DFT results

With transition-state theory on optB88-vdW//r2SCAN+rVV10, we obtain for the reaction [C6H6N]* + HfI4 → I* + [C6H6N]HfI3* at a full inhibitor layer of aniline (bound by aniline → C6H6N* + ½ H2; 2.7 per nm²) on bare W(110) surface (1.48 nm² surface unit cell, gas-phase pressure of 10 Pa) (remark: not checked against measurements; from a constrained structure, not a true saddle; the top may be a constrained point on the way into the layer; with estimated vibrations) an Arrhenius activation energy E_a with the adsorbed state as initial state, T = 250 °C of 0.26 eV, a log10 of the rate constant from the adsorbed state in s⁻¹ at 250 °C of 10.6, a log10(k_−1/s⁻¹) for the reverse step at 250 °C of 7.1 and a base-10 logarithm of the per-site forward rate in s⁻¹ at 250 °C, assuming no reverse reaction of 3.9.
Calculations on the reaction O-H* + NiCp2 → O-Ni(C5H5)* + CpH (NiCp2 = bis(cyclopentadienyl)nickel) at a full inhibitor layer of (dimethylamino)trimethylsilane (bound by SiMe3(NMe2) + H* → SiC3H9* + C2H7N; 0.7 per nm²) on methylated a-SiO2 (SiOCH model) with 2.8 Si-CH3 and 1.4 OH per nm² (1.45 nm² surface unit cell, gas-phase pressure of 10 Pa) with transition-state theory on HSE06-D3(BJ)//r2SCAN+rVV10 (remark: not checked against measurements; one patch of a glass that a learned potential made; the slab may have a lower form; with estimated vibrations) yield an Arrhenius activation energy E_a with the adsorbed state as initial state, T = 250 °C of 1.69 eV, a log10 of the rate constant from the adsorbed state in s⁻¹ at 250 °C of -4.5, a log10(k_−1/s⁻¹) for the reverse step at 250 °C of 8.3 and a log10 of the reactive sticking probability at 250 °C of -15.4.
Calculations on the reaction O-H* + Hf(NO3)4 → O-Hf(NO3)3* + HNO3 at a full inhibitor layer of acetic acid (bound by AcOH + OH* → C2H3O2* + H2O; 6.7 per nm²), less one molecule per cell, on amorphous HfO2 film surface with an areal OH density of 6.7/nm² (1.19 nm² surface unit cell, gas-phase pressure of 10 Pa) with transition-state theory on ωB97M-V//r2SCAN+rVV10 (remark: not checked against measurements; a surface atom is drawn up, over an unknown barrier; from a constrained structure, not a true saddle; one patch of a glass that a learned potential made; with estimated vibrations) yield an Arrhenius activation energy E_a with the adsorbed state as initial state, T = 250 °C of 1.17 eV, a log10 of the rate constant from the adsorbed state in s⁻¹ at 250 °C of 1.8, a log10(k_−1/s⁻¹) for the reverse step at 250 °C of 9.0 and a log10 of the reactive sticking probability at 250 °C of -3.3.
Calculations on the reaction RuO4 → RuO3* + O* at a full inhibitor layer of acetic acid (bound by AcOH → C2H3O2* + ½ H2; 5.6 per nm²), less one molecule per cell, on bare TiN(100) (1.78 nm² cell, gas at 10 Pa) with transition-state theory on rev-vdW-DF2//r2SCAN+rVV10 (remark: not checked against measurements; an unconfirmed saddle; its electronic state is in doubt; with estimated vibrations) yield an Arrhenius activation energy E_a with the adsorbed state as initial state, T = 250 °C of 0.75 eV, a log10 of the rate constant from the adsorbed state in s⁻¹ at 250 °C of 6.0, a log10(k_−1/s⁻¹) for the reverse step at 250 °C of 11.7 and a base-10 logarithm of the per-site forward rate in s⁻¹ at 250 °C, assuming no reverse reaction of 4.2.
With transition-state theory on r2SCAN+rVV10, we obtain for the reaction Ru(EtCp)2 → C14H17Ru* + H* (by C-H scission; Ru(EtCp)2 = bis(ethylcyclopentadienyl)ruthenium) at a full inhibitor layer of 1-hexene (bound by BuCHCH2 → C6H11* + ½ H2; 2.7 per nm²) on bare Cu(111) surface (1.48 nm² surface unit cell, gas-phase pressure of 10 Pa) (remark: not checked against measurements; an unconfirmed saddle; with estimated vibrations) an Arrhenius activation energy E_a with the adsorbed state as initial state, T = 250 °C of 1.39 eV, a log10(ν / s⁻¹) of the reaction out of the adsorbed state at 250 °C of 13.9, a log10 of the rate constant from the adsorbed state in s⁻¹ at 250 °C of 0.5, a log10(k_−1/s⁻¹) for the reverse step at 250 °C of 6.1 and a log10 of the reactive sticking probability at 250 °C of -10.2.
Calculations on the reaction [C6H5N]H* + Hf(NMe2)4 → [C6H5N]Hf(NMe2)3* + HNMe2 (Hf(NMe2)4 = tetrakis(dimethylamido)hafnium) at a full inhibitor layer of aniline (bound by aniline → C6H6N* + ½ H2; 3.3 per nm²) on bare Ru(10-10) surface (0.92 nm² surface unit cell, gas-phase pressure of 10 Pa) with transition-state theory on rev-vdW-DF2//r2SCAN+rVV10 (remark: not checked against measurements; crowded by its periodic images; its electronic state is in doubt; r2SCAN+rVV10's magnetism here may be an artefact; with estimated vibrations) yield an Arrhenius activation energy E_a with the adsorbed state as initial state, T = 250 °C of 1.41 eV and a log10 of the rate constant from the adsorbed state in s⁻¹ at 250 °C of -5.3.